First-principles data

| Compound | Symmetry | System | Functional | Remark | Result |
|---|---|---|---|---|---|
| surface decomposition of SiBr3I* to SiBr3* + I* on the Si termination of Mo3Si(110) | - | - | RPBE//rev-vdW-DF2 | DFT didn't follow the whole path | transition-state energy relative to the gas-phase reactant 0.35 eV |
| MoSi2 | I4/mmm | C11b structure, uniaxial tension along [001], all other stress components relaxed | r²SCAN | this method missed its lab check; in r2SCAN an instability sets in before the peak | tensile σ_ideal (first true-stress peak) 38.0 GPa; theoretical strength as a fraction of the modulus of elasticity E 0.075 |
| OH-terminated α-cristobalite SiO2(101) bearing 4.9 single Si–OH groups per square nanometer | - | N atom (in C6H15HfN2; bonded to 2 C and Hf) of the adsorbed product of the step O-Hf(NEtMe)3* → O-Hf(NEtMe)(NMeCHMe)* + HNEtMe (earlier: Hf(NEtMe)4 binds at O-H and loses NEtMe as HNEtMe), surface coverage 0.61 nm⁻² | HSE06 ΔSCF on r²SCAN+rVV10 geometries | its lab check passed, but had no case like this; the product may have lower forms | E_B(N 1s) (adsorbate-free surface E_vac = 0, calibrated to one experimental line) 402.56 eV |
| electron-impact ion-pair formation from gas-phase HfCl4(OH2) producing HfCl4⁻ and H2O⁺ | - | - | B2GP-PLYP-D3(BJ)//ωB97X-D3(BJ) | not checked against measurements | thermodynamic threshold (T = 0 K) 12.05 eV |
| the second intermediate in the aqueous cleavage of the Si-O bond of Si(OSiH3)2Cl-OSiH3 (a cluster model of SiO2) by HF | - | 3 further explicit waters, etchant at 1 mol/L, associative path; at this point: adduct | B3LYP-D4/C-PCM | a structure keeps a stray imaginary mode | Si-O bond distance (bond to the leaving group) 1.822 angstrom; new Si–F bond length 1.621 angstrom; bond angle between the newly attached and departing groups 89 degrees |
| amorphous In-Zn mixed oxide with a molar In-to-Zn ratio of 1:1 | - | O atom (bonded to 2 In and 2 Zn; 3.71 Å from the defect) at an O vacancy (charge 0; the missing O was bonded to 2 In and 1 Zn; nearest metals In at 1.7 Å, Zn at 1.7 Å, In at 1.8 Å, Zn at 3.4 Å and Zn at 3.5 Å) | LAK on r²SCAN geometries | such values missed their lab check; a learned potential made the glass | ¹⁷O C_Q -1.96 MHz |
| amorphous InGaZnO4 | - | O atom (bonded to 1 In and 3 Zn; 2.56 Å from the defect) at interstitial H (charge -1; as H on metal; nearest metals Zn at 1.8 Å, Ga at 1.8 Å, In at 2.1 Å, In at 2.7 Å and Zn at 3.1 Å) | r²SCAN | not checked against measurements; a learned potential made the glass; usually not the lowest form at this charge; without the cell's charged background, about 0.2 eV higher per unit of positive charge; with the core hole its sign may differ | initial-state O 1s core-level binding energy shift relative to the O average in the defect-free film -0.68 eV; initial-state O 1s core-level shift (CLS) from the same atom's binding energy in the pristine structure -0.03 eV |
| one iridium atom on free-standing monolayer 1H-WS2 with a vacancy of one tungsten and all its six sulfur neighbours | - | - | r²SCAN+rVV10 | this method missed its lab check; the empty opening is metastable | −ΔE_ads at the most stable site, relative to the free atom 8.94 eV; energy of the Ir atom at its global minimum site, bulk Ir as reference -1.35 eV; most favorable site energy, adatom on the perfect sheet as reference -6.13 eV |
| F-43m phase of InP with Si-for-In substitution at 6.25% of the In positions (doping level 1.2×10²¹ cm⁻³) | - | non-SOC calculation, ordered array of charge-neutral dopants, undoped r2SCAN+rVV10 cell parameters | TASK on r²SCAN geometries | the same calculation in HSE06 missed its lab check | Burstein–Moss shift ΔE_BM (undoped host, rigid bands, same electron concentration) 0.973 eV; optical mass m_opt of the unperturbed host bands filled to the same electron concentration 0.311 m0; unscreened plasma energy of the undoped host in the rigid-band approximation at the same electron concentration 2.33 eV |
| amorphous indium gallium zinc oxide with an atomic ratio of In:Ga:Zn = 10:1:1 | - | Ga atom (bonded to 5 O; 2.77 Å from the defect) at interstitial H (charge -1; as H on metal; nearest metals In at 1.9 Å, In at 2.0 Å, Ga at 2.8 Å, Ga at 3.0 Å and In at 3.1 Å) | r²SCAN | not checked against measurements; a learned potential made the glass; usually not the lowest form at this charge; without the cell's charged background, about 0.2 eV higher per unit of positive charge; with the core hole its sign may differ | initial-state Ga 1s core-level binding energy shift relative to the Ga average in the defect-free film -0.04 eV; initial-state Ga 1s core-level shift (CLS) from the same atom's binding energy in the pristine structure 0.09 eV |
| unpassivated MgO(100) surface | - | reaction Mg* + NbCl5(g) → [1 Nb in Mg's place, with 3 Cl adsorbed]* + MgCl2(g) at a top Mg atom (originally bonded to 5 O), simulation cell with a 1.41 nm² cross-section parallel to the surface | HSE06-D3(BJ)//r²SCAN+rVV10 | not checked against measurements | ΔE of the conversion reaction -1.83 eV |
| Si-doped monoclinic HfO2 (P21/c) with 6.25% of cation sites substituted | - | coherent with the (001) plane of the polar phase at +2% biaxial strain, in its own most stable orientation, one SQS supercell (Hf30Si2O64) | PBEsol | not checked against measurements | minimum pseudocubic lattice parameter 5.087 angstrom; intermediate pseudo-cubic cell parameter 5.095 angstrom; longest pseudocubic lattice parameter 5.370 angstrom |
| Nb4N5 | I4/m | r2SCAN structure | LAK + Boltzmann transport with a constant mean free path | not checked against measurements | Δρ_⊥/ρ_0 (orbital, averaged over three axes, Bλ = 100 T·nm) 0.82 %; Δρ_⊥/ρ_0 (orbital, averaged over three axes, Bλ = 1000 T·nm) 29 %; three-axis-averaged longitudinal orbital magnetoresistance at Bλ = 100 T·nm 0.17 %; three-axis-averaged longitudinal orbital magnetoresistance at Bλ = 1000 T·nm 4.8 % |
| gaseous IrO2Cl⁺ | - | doublet, cation of: chlorodioxoiridium | ωB97X-D3(BJ) | - | stockholder (Hirshfeld) charge on Ir 0.84 e; charge on each oxygen atom by Hirshfeld partitioning -0.04 e; stockholder (Hirshfeld) charge on Cl 0.23 e; net Hirshfeld spin population at the Ir site 0.41; Hirshfeld ρ_s per O atom 0.14; net Hirshfeld spin population at the Cl site 0.32 |
| Ni_i in amorphous SiO2 | - | total charge 0, sample mean over the set of cells | r²SCAN | not checked against measurements; a learned potential made the glass | barrier for 10 Å migration out of its deepest site 1.31 eV |
| polar dissociation of N2F4(g) to NF2⁺ + NF2⁻ by electron collision | - | parent molecule: tetrafluorohydrazine | PBE0-D3(BJ)//ωB97X-D3(BJ) | not checked against measurements | thermodynamic threshold (T = 0 K) 11.50 eV |
| silicon nitride wet-etch step in which water, aided by H3PO4, cleaves the Si-N bond of the model cluster Si(NH2)3-NHSi(OH)3 in aqueous solution | - | 3 additional explicit H₂O, etchant at 1 mol L⁻¹, associative reaction path | PBE0-D3(BJ)/SMD//B3LYP-D4 | this method missed its lab check | free energy of the fourth transition state (forming the Si–O bond) with respect to the isolated reactants at 25 °C -41.8 kJ/mol; ΔG for forming the fourth intermediate, an adduct, from the isolated reactants at 25 °C -74.4 kJ/mol; Gibbs free energy of the fifth transition state (2 H transfers) relative to the separated reactants at 25 °C -69.7 kJ/mol; free energy of intermediate 5 (adduct) at 25 °C with respect to the separated reactants -102.3 kJ/mol; ΔG‡ of the Si-O bond-breaking transition state TS6 with respect to the separated reactants at 25 °C -34.5 kJ/mol; relative Gibbs energy of adduct IM6 at 25 °C (separated reactants = 0) -74.4 kJ/mol |
| SnO2 (P42/mnm) with Nb on 6.25% of the Sn sites (1.7×10²¹ cm⁻³) | - | periodic array of neutral dopants, at the undoped r2SCAN lattice, no spin-orbit coupling | r²SCAN | the same calculation in HSE06 missed its lab check; dopant states pin the Fermi level, so the carrier count is an estimate | E_F − E_V 2.632 eV; blue shift of the absorption edge 0.934 eV |
| an isolated pair of neutral Au and Hg atoms | - | lowest electronic state found, relative to the separate atoms | scalar-relativistic MP2 | not checked against measurements | pair potential V(r) at r = 0.45 Å 8235.8 eV; pair potential V(r) at r = 0.9 Å 605.1 eV; pair potential V(r) at r = 1 Å 381.4 eV; pair potential V(r) at r = 1.1 Å 246.7 eV; pair potential V(r) at r = 1.3 Å 105.2 eV; pair potential V(r) at r = 1.4 Å 69.06 eV |
| reaction Ir(Me-amd)(CO)* → Ir(Me-amd)* + CO* on Si-terminated IrSi(011) (axes b < a < c) | - | Me-amd: N,N'-dimethylacetamidinate | rev-vdW-DF2 | this method missed its lab check | forward barrier E_a,fwd, referenced to the adsorbed reactant 1.25 eV |
| AlH2Cl_ads on iridium (111) | - | - | rev-vdW-DF2 | this method missed its lab check; a bond is so stretched that an adsorbate may be little more than its pieces | adsorption energy E_ads (negative = bound) -4.12 eV; ΔE_f (vs. Al(s), HCl(g), H2(g)) -4.31 eV |
| hydrogen interstitial defect in amorphous In-Ga-Zn oxide of metal composition In:Ga:Zn = 5:1:6 | - | sample #3 (162 atoms), Fermi level at the CBM, relative to ½H2 | DD-PBE0 | a learned potential made the glass; not checked against measurements | defect formation energy at the lowest-energy site, q = +1 -1.08 eV; minimum formation energy across sites in the -1 charge state, excluding non-hydride configurations at -1 0.50 eV |
| Ti5Si3 | P63/mcm | Li on Ti's site, the lowest of the inequivalent sites, rich limits set by the pure elements or spontaneous vacancies, ignoring other compounds | RPBE on r²SCAN geometries | not checked against measurements | E_sol(Li), Ti-rich, μ_Li = E_bulk(Li) 1.41 eV; E_sol(Li), Si-rich, μ_Li = E_bulk(Li) 0.21 eV |
| GaN (wurtzite), Li content 12.5% and P content 12.5% of cation sites | - | stress-free, Ga36Li6P6N48 SQS supercell, one configuration | HSE06 | not checked against measurements | ε_11^S (static, ⊥ c) 10.33; static dielectric tensor component ε_33 at fixed strain 12.69 |